First-principles data

- corundum-type Ga<sub>2</sub>O<sub>3</sub>, fluorine in an interstitial position, 1×10²⁰ cm⁻³ of defects in the -1 charge state, neglecting phonon-carrier scattering: HSE06 (partly with r²SCAN force constants) + T-matrix and Boltzmann transport (remark: the same calculation in r2SCAN missed its lab check on dopants that give free carriers; the defect's scattering is probably a little low) average defect scattering rate of 1.5 THz phonons from the force-constant difference alone 0.75 ns⁻¹, average defect scattering rate of 2 THz phonons from the force-constant difference alone 2.3 ns⁻¹, average defect scattering rate of 3 THz phonons from the force-constant difference alone 15 ns⁻¹, average defect scattering rate of 4 THz phonons from the force-constant difference alone 54 ns⁻¹, average defect scattering rate of 6 THz phonons from the force-constant difference alone 72 ns⁻¹, average defect scattering rate of 8 THz phonons from the force-constant difference alone 110 ns⁻¹
- C (space group Fd-3m), W on C's site, charge +2, W relaxed off the site, no free-carrier scattering, 1e20 defects/cm³: HSE06 (partly with r²SCAN force constants) + T-matrix and Boltzmann transport (remark: the same calculation in r2SCAN missed its lab check on dopants that give free carriers; from a small supercell, whose images affect the defect strongly) average defect scattering rate of 4 THz phonons from the force-constant difference alone 0.38 ns⁻¹, average defect scattering rate of 6 THz phonons from the force-constant difference alone 2.0 ns⁻¹, average defect scattering rate of 8 THz phonons from the force-constant difference alone 6.5 ns⁻¹, average defect scattering rate of 12 THz phonons from the force-constant difference alone 45 ns⁻¹, average defect scattering rate of 16 THz phonons from the force-constant difference alone 190 ns⁻¹, average defect scattering rate of 24 THz phonons from the force-constant difference alone 170 ns⁻¹
- ZnInGaO4 (space group R3m), Ba on In's site, ordered model, charge -1, no free-carrier scattering, 1e20 defects/cm³: r²SCAN + T-matrix and Boltzmann transport (remark: this method missed its lab check on dopants that give free carriers; the defect's scattering is probably a little low; the real, disordered material conducts heat much less well) average defect scattering rate of 0.5 THz phonons from the force-constant difference alone 0.017 ns⁻¹, average defect scattering rate of 1 THz phonons from the force-constant difference alone 0.30 ns⁻¹, average defect scattering rate of 1.5 THz phonons from the force-constant difference alone 39 ns⁻¹, average defect scattering rate of 2 THz phonons from the force-constant difference alone 5.9 ns⁻¹, average defect scattering rate of 3 THz phonons from the force-constant difference alone 43 ns⁻¹, average defect scattering rate of 4 THz phonons from the force-constant difference alone 53 ns⁻¹
- 3C-SiC (space group F-43m, #216), yttrium substituting for silicon, charge-neutral paramagnetic centers with 1 unpaired electron, N<sub>def</sub> = 1×10^20 cm^-3: r²SCAN + T-matrix and Boltzmann transport (remark: this method missed its lab check; leaves out scattering by the defect's spin or reorientation) average defect scattering rate of 2 THz phonons from the force-constant difference alone 0.76 ns⁻¹, average defect scattering rate of 3 THz phonons from the force-constant difference alone 5.5 ns⁻¹, average defect scattering rate of 4 THz phonons from the force-constant difference alone 39 ns⁻¹, average defect scattering rate of 6 THz phonons from the force-constant difference alone 220 ns⁻¹, average defect scattering rate of 8 THz phonons from the force-constant difference alone 130 ns⁻¹, average defect scattering rate of 12 THz phonons from the force-constant difference alone 56 ns⁻¹